DD-PBE0 on HSE06 geometries predicts that the Ir_Hf defect in m-hafnium(IV) oxide (charge +2, spin 3/2, about C1 symmetry, nucleus: O with 1 Ir at 1.86 Å and 2 Hf at 2.17 to 2.23 Å, 1.86 Å from the atom with the most spin) (remark: the ground state is unsure) has an a_iso(¹⁷O) of -8.18 MHz, an electron–nuclear dipolar coupling constant T for ¹⁷O (A∥ = A_iso + 2T) of 8.58 MHz, an electric quadrupole interaction constant eQV_zz/h of O-17 of -5.34 MHz and an atomic spin population (Voronoi partitioning) of 0.292 electrons.
DD-PBE0 on HSE06 geometries predicts that the Al_Mg-v_Mg complex in magnesium monoxide (charge +1, spin 1, about C2v symmetry, nucleus: O with 6 Mg at 2.08 to 2.16 Å, 2.93 Å from the atom with the most spin, mean of 4 alike) has an a_iso(¹⁷O) of -1.40 MHz, an electron–nuclear dipolar coupling constant T for ¹⁷O (A∥ = A_iso + 2T) of -2.23 MHz, an electric quadrupole interaction constant eQV_zz/h of O-17 of -0.65 MHz and an atomic spin population (Voronoi partitioning) of 0.023 electrons.
DD-PBE0 on HSE06 geometries gives Zn on Al's site next to a vacancy of O in α-Al2O3 in R-3c (charge +2, spin 1/2, about C1 symmetry, nucleus: O with 3 Al at 1.84 to 2.03 Å and 1 Zn at 2.01 Å, 2.55 Å from the atom with the most spin) an a_iso(¹⁷O) of -30.9 MHz, an electron–nuclear dipolar coupling constant T for ¹⁷O (A∥ = A_iso + 2T) of -30.2 MHz and an atomic spin population (Voronoi partitioning) of 0.175 electrons.
PBEsol on HSE06 geometries gives the Y_Hf-Hᵢ complex in tetragonal hafnium(IV) silicate in I4₁/amd (charge -1, spin 1/2, about C1 symmetry, nucleus: O with 1 Si at 1.62 Å, 1 Hf at 2.14 Å and 1 Y at 2.25 Å, 1.99 Å from the atom with the most spin) (remark: this charge is never the stable one) an a_iso(¹⁷O) of -54.0 MHz, an electron–nuclear dipolar coupling constant T for ¹⁷O (A∥ = A_iso + 2T) of -12.2 MHz, an electric quadrupole interaction constant eQV_zz/h of O-17 of -2.60 MHz and an atomic spin population (Voronoi partitioning) of 0.074 electrons.
PBEsol on HSE06 geometries gives the Al_Zr-Ta_Zr complex in monoclinic zirconium(IV) oxide (charge +1, spin 1/2, about C1 symmetry, nucleus: O with 3 Zr at 2.04 to 2.18 Å, 2.98 Å from the atom with the most spin) (remark: a lower, rearranged state exists) an a_iso(¹⁷O) of -1.98 MHz, an electron–nuclear dipolar coupling constant T for ¹⁷O (A∥ = A_iso + 2T) of -5.37 MHz, an electric quadrupole interaction constant eQV_zz/h of O-17 of -0.91 MHz and an atomic spin population (Voronoi partitioning) of 0.033 electrons.
DD-PBE0 on HSE06 geometries predicts that the C_O-Cl_O complex in monoclinic gallium sesquioxide (charge 0, spin 1/2, on the O site with 3 Ga at a mean 1.91 Å and the O site with 4 Ga at a mean 2.01 Å, about Cs symmetry, nucleus: O with 4 Ga at 1.86 to 2.14 Å, 2.79 Å from the atom with the most spin, mean of 2 alike) (remark: this charge is never the stable one) has an a_iso(¹⁷O) of -15.0 MHz, an electron–nuclear dipolar coupling constant T for ¹⁷O (A∥ = A_iso + 2T) of -5.66 MHz, an electric quadrupole interaction constant eQV_zz/h of O-17 of -2.93 MHz and an atomic spin population (Voronoi partitioning) of 0.030 electrons.
DD-PBE0 on HSE06 geometries predicts that the Ta_Hf defect in ordered Hf₀.₅Zr₀.₅O₂ in Pc (polar orthorhombic phase, Hf and Zr in alternate (001) planes, charge -1, spin 1, about C1 symmetry, nucleus: O with 1 Hf at 2.09 Å, 1 Zr at 2.10 Å and 1 Ta at 2.11 Å, 2.11 Å from the atom with the most spin) has an a_iso(¹⁷O) of 3.73 MHz, an electron–nuclear dipolar coupling constant T for ¹⁷O (A∥ = A_iso + 2T) of 1.00 MHz, an electric quadrupole interaction constant eQV_zz/h of O-17 of 1.94 MHz and an atomic spin population (Voronoi partitioning) of 0.062 electrons.
r2SCAN on HSE06 geometries predicts that Fe on La's site in hexagonal La2O3 in P-3m1 (charge +1, spin 3, about Cs symmetry, nucleus: O with 1 Fe at 1.90 Å and 3 La at 2.49 to 2.67 Å, 1.9 Å from the atom with the most spin, mean of 2 alike) (remark: in a test radical the isotropic part was over 25% off the all-electron value) has an a_iso(¹⁷O) of -11.3 MHz and an electron–nuclear dipolar coupling constant T for ¹⁷O (A∥ = A_iso + 2T) of 1.26 MHz.
HSE06 gives the F_O-F_O complex in hexagonal germanium(IV) oxide (charge +1, spin 1/2, about C1 symmetry, nucleus: O with 3 Ge at 1.82 to 2.08 Å, 2.08 Å from the atom with the most spin) (remark: this charge is never the stable one) an a_iso(¹⁷O) of -118 MHz, an electron–nuclear dipolar coupling constant T for ¹⁷O (A∥ = A_iso + 2T) of -13.1 MHz, an electric quadrupole interaction constant eQV_zz/h of O-17 of 7.50 MHz, an asymmetry parameter η of 0.46, an atomic spin population (Voronoi partitioning) of 0.090 electrons and a PAW-sphere s spin population of the atom of 0.013 electrons.
DD-PBE0 on HSE06 geometries predicts that Mg on Ti's site next to interstitial H in tetragonal SrTiO3 in I4/mcm (charge 0, spin 1/2, about C1 symmetry, nucleus: O with 1 H at 1.82 Å, 1 Ti at 1.86 Å, 1 Mg at 2.07 Å and 3 Sr at 2.71 to 2.92 Å, 2.76 Å from the atom with the most spin) (remark: this charge is never the stable one; some of the distortion may be the host's own) has an a_iso(¹⁷O) of -9.64 MHz, an electron–nuclear dipolar coupling constant T for ¹⁷O (A∥ = A_iso + 2T) of -9.67 MHz, an electric quadrupole interaction constant eQV_zz/h of O-17 of 1.00 MHz and an atomic spin population (Voronoi partitioning) of 0.057 electrons.
PBEsol on HSE06 geometries predicts that Al on Sn's site next to Al on Sn's site in rutile SnO2 in P42/mnm (charge 0, spin 1, about C1 symmetry, nucleus: O with 1 Al at 2.11 Å and 2 Sn at 2.23 to 2.26 Å, 2.78 Å from the atom with the most spin) (remark: not a gapped ground state in this method) has an a_iso(¹⁷O) of -10.6 MHz, an electron–nuclear dipolar coupling constant T for ¹⁷O (A∥ = A_iso + 2T) of -33.5 MHz, an electric quadrupole interaction constant eQV_zz/h of O-17 of -3.68 MHz and an atomic spin population (Voronoi partitioning) of 0.523 electrons.
HSE06 predicts that the O_P-v_Ga complex in gallium monophosphide (charge -1, spin 1/2, about C1 symmetry, nucleus: O with 3 Ga at 1.99 Å, part of the defect, 4.23 Å from the atom with the most spin) has an a_iso(¹⁷O) of 0.28 MHz, an electron–nuclear dipolar coupling constant T for ¹⁷O (A∥ = A_iso + 2T) of -0.20 MHz, an electric quadrupole interaction constant eQV_zz/h of O-17 of 7.59 MHz, an asymmetry parameter η of 0.03, an atomic spin population (Voronoi partitioning) of 0.001 electrons and a p-projected spin magnetization within the atom's PAW sphere of 0.001 electrons.
DD-PBE0 on HSE06 geometries gives the As_Si-Ga_Si complex in α-quartz silicon(IV) oxide (charge -1, spin 1/2, about C1 symmetry, nucleus: O with 1 Si at 1.62 Å and 1 As at 1.75 Å, 1.75 Å from the atom with the most spin) (remark: this charge is never the stable one) an a_iso(¹⁷O) of -37.1 MHz, an electron–nuclear dipolar coupling constant T for ¹⁷O (A∥ = A_iso + 2T) of -6.83 MHz, an electric quadrupole interaction constant eQV_zz/h of O-17 of -7.89 MHz and an atomic spin population (Voronoi partitioning) of 0.036 electrons.
HSE06 predicts that the Ge_Si-O_C complex in 4H-carborundum in P6₃mc (4H polytype, charge +1, spin 1/2, on the hexagonal site of C and the quasi-cubic site of Si, about Cs symmetry, nucleus: O with 3 Si at 1.83 to 1.85 Å, part of the defect, 2.56 Å from the atom with the most spin) has an a_iso(¹⁷O) of -190 MHz, an electron–nuclear dipolar coupling constant T for ¹⁷O (A∥ = A_iso + 2T) of -12.0 MHz, an electric quadrupole interaction constant eQV_zz/h of O-17 of 6.38 MHz, an asymmetry parameter η of 0.06, an atomic spin population (Voronoi partitioning) of 0.121 electrons and a PAW-sphere s spin population of the atom of 0.020 electrons.
DD-PBE0 on HSE06 geometries gives the Al_Y-v_O complex in cubic yttrium sesquioxide in Ia3̄ (charge +1, spin 1/2, on the Y site with 6 O at a mean 2.28 Å, about C1 symmetry, nucleus: O with 4 Y at 2.20 to 2.36 Å, 6.09 Å from the atom with the most spin) an a_iso(¹⁷O) of -10.1 MHz, an electron–nuclear dipolar coupling constant T for ¹⁷O (A∥ = A_iso + 2T) of -1.41 MHz, an electric quadrupole interaction constant eQV_zz/h of O-17 of -0.76 MHz and an atomic spin population (Voronoi partitioning) of 0.010 electrons.
r2SCAN on HSE06 geometries predicts that the Os_In defect in bixbyite diindium trioxide (charge +3, spin 1, on the In site with 6 O at a mean 2.19 Å, about C2 symmetry, nucleus: O with 1 Os at 2.08 Å and 3 In at 2.16 to 2.30 Å, 2.08 Å from the atom with the most spin, mean of 2 alike) (remark: in a test radical the isotropic part was over 25% off the all-electron value) has an a_iso(¹⁷O) of -0.26 MHz and an electron–nuclear dipolar coupling constant T for ¹⁷O (A∥ = A_iso + 2T) of -2.42 MHz.